Simulation summary

Q: What does HSE06 on r²SCAN geometries give for an In atom (bonded to 5 O and 1 H; to 6 O without the defect; 2.08 Å from the defect) at an O vacancy holding one H (charge -1; as H on metal; the missing O was bonded to 3 In and 1 Zn; nearest metals Zn at 1.5 Å, Zn at 1.7 Å, Zn at 1.8 Å, Zn at 2.4 Å and Zn at 3.2 Å) in non-crystalline InGaZnO₄ (remark: such values missed their lab check, which had only other elements; a learned potential made the glass; metals trap two of the electrons, and in HSE06 such forms are almost never as stable as charge +1; includes a lasting rearrangement of the glass)?
A: The quadrupole coupling C_Q of ¹¹⁵In is 154 MHz.